Formula & Symmetry & Case & Method & Remark & Result \\
\hline
CoSi2 & Fm-3m & V migration by the interstitial mechanism & optB86b-vdW on r2SCAN geometries & not checked against measurements & E_m (3D) 3.20 eV; solution energy at the highest saddle point, relative to bulk V 2.41 eV \\
diffusion of the pair of substitutional Ge and a vacancy on Si sites along the (114)[1-10] symmetric tilt grain boundary in C11b WSi2 & - & - & r2SCAN meta-GGA & not checked against measurements & migration barrier along [1-10] 1.87 eV; migration barrier along [22-1] 2.73 eV; lowest-direction migration energy relative to bulk 1.05 eV \\
diffusion of the pair of substitutional Sn and a vacancy on Ni sites along the (011) twin boundary in MnP-type NiSi & - & - & RPBE & not checked against measurements; the defect's lowest form includes an antisite, and might come apart; a path might leave an antisite behind & migration barrier along [100] 1.56 eV; migration barrier along [01-1] 2.23 eV; lowest-direction migration energy relative to bulk -0.64 eV; migration barrier in the easiest direction minus the bulk's, plus the segregation energy -1.31 eV \\
cubic TiC & #225 & diffusion of interstitial cadmium & r2SCAN meta-GGA & not checked against measurements & E_m (3D) 4.25 eV; solution energy at the highest saddle point, relative to bulk Cd 12.82 eV; energy cost of the true interstitial over the most stable form, where it replaces a host atom on its site 3.30 eV; activation energy for migration as a true interstitial, with no stop on a host atom's site 1.14 eV \\
diffusion of the interstitial Al along the Σ13 (510)[001] symmetric tilt grain boundary in rock-salt TiN & - & - & r2SCAN meta-GGA & not checked against measurements; a path might leave an antisite behind & migration barrier along [1-50] 6.98 eV; lowest-direction migration energy relative to bulk -1.24 eV; migration barrier in the easiest direction minus the bulk's, plus the segregation energy -9.66 eV \\
hexagonal Re & #194 & niobium diffusion by exchange with a vacancy, on the Re sublattice, in a pair with one Re vacancy & r2SCAN meta-GGA & not checked against measurements & E_m in the (001) plane 1.67 eV; upper bound on the migration barrier for three-dimensional diffusion 1.83 eV; maximum saddle-point energy of the dopant-moving jumps, with the lowest dopant–vacancy pair as zero 0.21 eV; impurity–vacancy binding energy (positive if attractive) 0.37 eV \\
Ti2AlN & P63/mmc & Re migration by the interstitial mechanism & optB86b-vdW on r2SCAN geometries & not checked against measurements & E_m in the (001) plane 0.69 eV; solution energy at the highest saddle point, relative to bulk Re 3.42 eV \\
cubic Mo3Si & #223 & diffusion of interstitial gallium & RPBE on r2SCAN geometries & not checked against measurements & E_m (3D) 1.16 eV; solution energy at the highest saddle point, relative to bulk Ga 7.05 eV \\